Simulation summary

amorphous In-Ga oxide (In:Ga = 2:1), metal with a share of the trapped electrons at interstitial H (charge -1; with two electrons trapped on metals) by LAK on r2SCAN geometries (remark: such values missed their lab check; a learned potential made the glass; most sites may ionize in a larger cell; some sites aren't minima in HSE06; most sites include a lasting rearrangement of the glass; most sites are probably less stable than at charge +1) => gallium-71 quadrupolar coupling magnitude C_Q averaged across 10 sites where the atom is gallium 18.4 MHz, lowest absolute value of e²qQ/h (C_Q) for ⁷¹Ga among 10 such sites occupied by gallium 6.5 MHz, largest magnitude of the ⁷¹Ga quadrupole coupling constant C_Q over 10 sites where the metal is Ga 32.6 MHz, 1σ spread of the ⁷¹Ga NQCC (C_Q, absolute value) across 10 Ga-occupied sites 8.8 MHz
reaction CH2CHCCCHCHC* + O* → CHCHCCCHCHC* + OH* on the Ir(100) surface by harmonic transition-state theory on optB88-vdW//rev-vdW-DF2 (remark: the same calculation in rev-vdW-DF2 missed its lab check on barriers) => log10 of the forward rate constant in s⁻¹ at 200 °C, per site at unit coverages 1.7, log10 of the forward rate constant in s⁻¹ at 300 °C, per site at unit coverages 3.6, log10 of the forward rate constant in s⁻¹ at 400 °C, per site at unit coverages 5.0, log10 of the reverse rate constant in s⁻¹ at 300 °C, per site at unit coverages 1.4
In–As bond scission in In(OH)2(H2O)-AsH2, a molecular model of InAs, via acidic hydrolysis with H3O⁺ in water, no additional explicit H2O molecules, 1 mol/L etchant, hydrolytic route by ωB97M-V/C-PCM//B3LYP-D4 (remark: this method missed its lab check; includes the metal's uptake of water; the metal may hold too few waters; with so few waters the separated reactants lie too high, so the etchant seems too reactive) => ΔG(separated reactants → reactant complex) at 25 °C -121.1 kJ mol⁻¹, Gibbs energy of the first transition state relative to the separated reactants, 2 H transfers, 25 °C 23.5 kJ mol⁻¹, Gibbs free energy of the intermediate (bond intact, no new ligand other than water on the metal) relative to the separated reactants at 25 °C -44.6 kJ mol⁻¹, free energy of the second transition state (In–As bond breaking) relative to the isolated reactants at 25 °C -2.8 kJ mol⁻¹, G(product complex) − G(separated reactants) at 25 °C -5.6 kJ mol⁻¹
HfO2, struck Hf lattice atom, P2₁/c baddeleyite, a < b < c, β = 99°, CN = 7 (O), 192-atom box at 0 K, primary knock-on aimed ~3° off [010], 38° from any bond direction, straight-line track 1.3 Å from the O atom lying 1.6 Å ahead, E_PKA = 42.8 eV, single trajectory by r2SCAN molecular dynamics (remark: there may be one vacancy fewer) => number of hafnium vacancies remaining 2, number of oxygen vacancies remaining 0.00
conversion of adsorbed Co(tmeda)Cl2 and adsorbed AlCl3 to adsorbed Co(tmeda)Cl and adsorbed AlCl4 on the Al/Co termination of CoAl(110), tmeda: tetramethylethylenediamine by harmonic transition-state theory on RPBE//rev-vdW-DF2 (remark: may include the slab's own magnetism; the program warned about an electronic state; a lower minimum lies just before the saddle; only an estimate, as no saddle converged; further bonds break past the saddle) => log10 of the forward rate constant in s⁻¹ at 200 °C, per site at unit coverages 1.3, log10 of the forward rate constant in s⁻¹ at 300 °C, per site at unit coverages 3.0, log10 of the forward rate constant in s⁻¹ at 400 °C, per site at unit coverages 4.1
3C-SiC (F-43m), B on Si's site next to B on Si's site, 3C polytype, charge 0, Cs symmetry, local vibrational mode: the 2nd highest of 4, mostly of atoms other than the defect's B and B, in a phonon gap by r²SCAN (remark: its lab check passed, but had no case like this) => harmonic vibrational wavenumber 719 cm-1, harmonic vibrational wavenumber after ¹¹B → ¹⁰B substitution at both B sites of the defect 719 cm-1
α-cristobalite SiO2(101) with 4.9 single silanols per nm², reaction O-Zr(C5H5)(NMe2)2* + H2 → O-ZrH(C5H5)(NMe2)* + HNMe2 (co-reactant's ligand exchange; following O-H* + ZrCp(NMe2)3 → O-Zr(C5H5)(NMe2)2* + HNMe2; the grafted Zr is bonded to one O of the surface), 1.63 nm² cell by r2SCAN+rVV10 (remark: other bonds change too) => ZPE correction to the reaction energy from separated reactants to separated products 0.20 eV
bare W(110) substrate, ordered monolayer of the phosphonic acid C6H2F5O3P (R-PO(OH)2 → RPO3H* + ½ H2, R = pentafluorophenyl) by rev-vdW-DF2 (remark: not checked against measurements; a small difference, which magnifies errors) => reaction energy per additional molecule as coverage goes from 2.83 to 3.54 nm⁻² (negative if favourable) -3.4 eV, reaction energy per additional molecule as coverage goes from 3.54 to 4.04 nm⁻² (negative if favourable) -4.1 eV
AlN(10-10) (clean surface), reaction Zn(C2H5)2(g) → ZnC2H5* + C2H5* (dissociative adsorption; ZnC2H5 goes to the N atom and C2H5 to the Al atom) at two bonded surface atoms (bare Al and bare N), 1.23 nm² supercell by r2SCAN+rVV10 => ZPE correction to the reaction energy, separated reactants to product 0.01 eV
amorphous multicomponent oxide with In, Ga and Zn cations in a mole ratio of 1:3:2, O atom (bonded to 2 In and 2 Ga; 2.14 Å from the defect) at an O vacancy (charge +2; the missing O was bonded to 1 In, 1 Ga and 2 Zn; nearest metals Ga at 1.9 Å, Zn at 2.3 Å, Zn at 2.3 Å, In at 2.8 Å and Zn at 3.4 Å) by HSE06 on r2SCAN geometries (remark: such values missed their lab check; a learned potential made the glass) => ¹⁷O NMR quadrupolar coupling parameter C_Q -2.55 MHz
O vacancy decorated with 2 H atoms in the interfacial region of orthorhombic Hf0.5Zr0.5O2(100) on amorphous SiO2, 0.6 Å into the a-SiO2 from interface 1 by r²SCAN (remark: one site in one model; the same calculation in HSE06 missed its lab check) => E(+2/0) − Ev, orthorhombic Hf0.5Zr0.5O2 3.11 eV
Hf single atom on defective free-standing 1H-WSe2 monolayer with a seven-atom vacancy (1 W + its 6 Se neighbours), where the atom settles on the sheet by r2SCAN+rVV10 (remark: this method missed its lab check) => absolute out-of-plane displacement from the sheet mid-plane 0.63 Å
amorphous gallium zinc oxide (1:1 Ga:Zn) with one O replaced by N, Ga–O bond distances of 1.85, 1.86 and 1.87 Å at this oxygen site before the defect is introduced by HSE06 (relaxed in HSE06) (remark: a learned potential made the glass; not checked against measurements, and a related check on crystals missed; one site in one model) => O vacancy filling energy relative to ½N2 (q = 0 empty, q = -1 filled, EF at the CBM, negative if exothermic) -0.20 eV, O vacancy filling energy relative to ½N2 (q = +2 empty, q = -1 filled, EF at the CBM, negative if exothermic) -2.07 eV
Ru(0001) fully covered with fcc-site H, C atom (in a molecule with no bond to the surface; bonded to H and 2 C; one of 5 alike) of intact adsorbed PhSH, surface concentration Γ = 0.99 nm⁻² by r2SCAN ΔSCF on r2SCAN+rVV10 geometries (remark: not checked against measurements; a charge-transfer final state, so the main line may lie higher) => core-level C 1s binding-energy shift (relative to C bonded to H and 2 C in gaseous PhSH, a mean over 5 such atoms, after adding the adsorbate-free surface's work function) -1.00 eV, final-state (screening) part of the C 1s shift (relative to C bonded to H and 2 C in gaseous PhSH, a mean over 5 such atoms, after adding the adsorbate-free surface's work function) -1.63 eV
In-Ga-O in the amorphous phase (In:Ga at. ratio 1:5), O atom (bonded to 1 In and 2 Ga; 3.37 Å from the defect) at an O vacancy (charge +2; the missing O was bonded to 3 Ga; nearest metals Ga at 2.2 Å, Ga at 2.3 Å, Ga at 2.3 Å, Ga at 3.4 Å and In at 3.4 Å) by r²SCAN (remark: not checked against measurements; a learned potential made the glass; without the cell's charged background, about 0.2 eV higher per unit of positive charge; with the core hole its sign may differ) => O 1s XPS binding energy shift (initial-state approximation) referenced to the mean of all O sites in the defect-free film -0.56 eV, O 1s binding energy shift in the initial-state approximation, relative to the same atom without the defect 0.19 eV
gaseous AlH(iBu), name: hydrido(isobutyl)aluminium by binary-encounter-Bethe (BEB) theory on G0W0 levels//ωB97X-D3(BJ) (remark: not checked against measurements) => electron-impact total ionization cross section (TICS) at 50 eV 15.7 Å², electron-impact total ionization cross section (TICS) at 70 eV 16.1 Å², electron-impact total ionization cross section (TICS) at 100 eV 15.2 Å², electron-impact total ionization cross section (TICS) at 200 eV 11.6 Å², electron-impact total ionization cross section (TICS) at 500 eV 6.59 Å², electron-impact total ionization cross section (TICS) at 1000 eV 3.94 Å²
hexagonal La2O3 (P-3m1), O_i-Si_La associate, charge 0, spin 1/2, about C1 symmetry, nucleus: La with 8 O at 2.40 to 2.80 Å, 2.79 Å from the atom with the most spin, mean of 2 alike by PBEsol on HSE06 geometries (remark: this charge is never the stable one) => ∫(ρ↑ − ρ↓) dV over the atom's Voronoi cell -0.006 electrons
bixbyite In2O3, Ir_In defect, charge +3, spin 3/2, on the In site with 6 O at a mean 2.18 Å, about S6 symmetry, nucleus: In with 6 O at 2.12 to 2.26 Å, 6.12 Å from the atom with the most spin, mean of 6 alike by DD-PBE0 on HSE06 geometries => CQ(¹¹⁵In) 104 MHz, ∫(ρ↑ − ρ↓) dV over the atom's Voronoi cell 0.000 electrons
BeO (P63mc), wurtzite structure, in shear on (0001) along [2-1-10], other stresses relaxed by RPBE => shear stress based on instantaneous area at a shear strain γ of 1.4% 1.86 GPa, shear stress based on instantaneous area at a shear strain γ of 3.5% 4.63 GPa, shear stress based on instantaneous area at a shear strain γ of 7% 9.08 GPa, shear stress based on instantaneous area at a shear strain γ of 10.5% 13.2 GPa, shear stress based on instantaneous area at a shear strain γ of 14% 16.8 GPa, shear stress based on instantaneous area at a shear strain γ of 17.5% 19.8 GPa
H-capped Si(110) with H bonded 1:1 to the top-layer Si atoms, Cl atom (bonded to Si of the surface) of reacted ClF3 (split into Cl (on Si) and 3 × F (on Si)), surface concentration Γ = 0.80 nm⁻² by r2SCAN+rVV10 (remark: other products may be lower) => Cl–Si bond length to the surface 2.09 Å, height h above the top non-H atom of the adsorbate-free slab -0.2 Å
rutile TiO2, Ir_Ti defect, spin magnetic moments of 2 and 1 μB in charge states +1 and 0, respectively by r²SCAN (remark: depends on the cell's size; the host also self-traps holes; such energies were too low in their lab check) => vertical luminescence energy for valence-band hole capture, initial defect charge 0 0.41 eV, vertical optical ionization energy, hole to the valence band, initial charge state +1 1.59 eV
Fe_Ga near the a-Al2O3/a-InGa3Zn2O8 interface, z = 0.4 Å into a-InGa3Zn2O8 (z = 0 at interface 1), bonding neighbors: 4 O by HISS (remark: one site in one model; includes a wider rearrangement of the stack; not converged with the cell's size; an unsure charge correction) => U_eff (q = +2) 0.27 eV, U_eff (q = +1) 1.06 eV, U_eff (q = 0) 1.18 eV
the product complex of the gas-phase protolysis AlHF2 + H2 → AlH2F + HF, singlet by r2SCAN-D4//ωB97X-D3(BJ) (remark: not checked against measurements) => enthalpy at 298 K with respect to the infinitely separated reactants 126.4 kJ mol⁻¹
amorphous HfO2 film on amorphous SiO2, O atom (bonded to 3 Hf at 2.00 to 2.29 Å; 2.4 Å from the defect's centre; 1.7 Å into the amorphous HfO2 from the interface) at interstitial H (charge -1; 0.4 Å into the amorphous SiO2 from the interface) in a stack by HSE06 ΔSCF (remark: atoms' shifts narrowly missed their lab check; one small model of the interface; includes a wider rearrangement of the stack; not converged with the cell's size) => O 1s binding energy shift with respect to the same atom without the defect -1.56 eV
surface reaction Al(CH3)3(a) → Al(CH3)2(a) + CH3(a) on Al-terminated Al3Ta(110) with F preadsorbed at 15.1 atoms nm⁻², surface cell area 1.4 nm² by optB88-vdW//rev-vdW-DF2 (remark: the same calculation in rev-vdW-DF2 missed its lab check on clean surfaces' barriers; the layer has a lower arrangement that the search missed; the surface itself rearranges; counts from the reactant's rearranged layer; the top may be too high, as its layer is in a higher form than the reactant's; the search may have missed a lower arrangement of the layer; may include a further rebuilding of the surface; the path may rise further; any barrier to entering the layer is left out; only an estimate, as no saddle converged) => transition-state energy referenced to the vapour-phase reactant -0.69 eV
amorphous multicomponent oxide with In, Ga and Zn cations in a mole ratio of 1:3:6, O atom (bonded to 1 In, 2 Ga and 1 Zn; 2.86 Å from the defect) at an O vacancy holding one H (charge +1; as H on metal; the missing O was bonded to 2 Ga and 1 Zn; nearest metals Ga at 1.8 Å, Ga at 1.8 Å, Zn at 2.6 Å, Zn at 3.2 Å and Ga at 3.4 Å) by r²SCAN (remark: not checked against measurements; a learned potential made the glass; without the cell's charged background, about 0.2 eV higher per unit of positive charge; with the core hole its sign may differ) => O 1s XPS binding energy shift (initial-state approximation) referenced to the mean of all O sites in the defect-free film -0.11 eV, O 1s binding energy shift in the initial-state approximation, relative to the same atom without the defect 0.08 eV
substrate-free 1L 2H-MoSe2 with one Ge adatom by r2SCAN+rVV10 (remark: the carrier is lower when delocalised; such values missed their lab check) => E(0/-) - E_VBM 2.01 eV, E_CBM - E(0/-) -0.44 eV, (0/-1) charge transition level relative to the vacuum level -3.57 eV
Rh(CH2CHCH2)3 adsorbed on CH2CHCH2-precovered Rh(211) with 2.2 CH2CHCH2 per nm², surface cell area 1.78 nm² by r2SCAN+rVV10//rev-vdW-DF2 (remark: the same calculation in rev-vdW-DF2 missed its lab check on clean surfaces; an adsorbed state may be short-lived; it may split as it lands; the slab's lower magnetic state isn't used) => shift in adsorption energy vs. the clean surface (positive if weaker) 2.20 eV
amorphous phase of InGaZnO4 (3 K/ps quench), O atom (of a hydroxyl; neighbours Zn at 2.02 Å (which has 4 O), In at 2.15 Å (6 O), In at 2.46 Å (6 O); H at 0.969 Å; 0.97 Å from the defect) at interstitial H (charge +1; as a hydroxyl; nearest metals Zn at 2.4 Å, In at 2.6 Å, In at 2.7 Å, In at 2.8 Å and In at 2.8 Å), 1 eV smearing, energy calibration from the experimental ZnO peak position by r2SCAN with a full core hole (remark: such values missed their lab check; a learned potential made the glass) => oxygen K-edge XAS onset (0.25 Mb cross-section threshold) 533.52 eV, O K-edge XAS centroid (528–548 eV) 539.41 eV, photon energy of the 1st of 2 absorption maxima at the oxygen K edge 535.5 eV, O K-edge NEXAFS peak energy (2nd peak out of 2) 541.4 eV
wz-Al0.67Sc0.33N:Ca,Ti with 4.17% Ca and 4.17% Ti as percentages of all cation sites, stress-free, single Al28Sc16Ti2Ca2N48 special quasirandom structure, collective polarization reversal through the hexagonal-BN-like intermediate by r²SCAN (remark: not checked against measurements; probably an upper bound) => polarization switching barrier 75.7 meV per formula unit
Ga-Zn-O in the amorphous phase (Ga:Zn at. ratio 2:1), Ga atom (bonded to 4 O; 3.64 Å from the defect) at an O vacancy with one H 2.8 Å away (charge -1; as H on metal; the missing O was bonded to 2 Ga and 1 Zn; the metals nearest to the vacant site are Ga at 1.5 Å, Ga at 1.5 Å, Zn at 2.6 Å, Ga at 3.5 Å and Zn at 3.5 Å) by r²SCAN (remark: not checked against measurements; a learned potential made the glass; metals trap two of the electrons; without the cell's charged background, about 0.2 eV higher per unit of positive charge; with the core hole its sign may differ) => Ga 1s XPS binding energy shift (initial-state approximation) referenced to the mean of all Ga sites in the defect-free film -0.02 eV, Ga 1s binding energy shift in the initial-state approximation, relative to the same atom without the defect -0.17 eV
lone rhenium adatom on monolayer WS2 by transition-state theory on HSE06//r2SCAN+rVV10 with r2SCAN+rVV10's prefactor (remark: the same calculation in r2SCAN+rVV10 missed its lab check on barriers; the adatom is metastable, as it's lower once it enters or rearranges the surface; assumes that the spin changes freely along the path) => adatom hop rate per path along the easy diffusion direction at 25 °C 4.1e+06 s⁻¹, adatom hop rate per path along the easy diffusion direction at 100 °C 9.8e+07 s⁻¹, adatom hop rate per path along the easy diffusion direction at 250 °C 3.7e+09 s⁻¹, adatom hop rate per path along the easy diffusion direction at 400 °C 2.8e+10 s⁻¹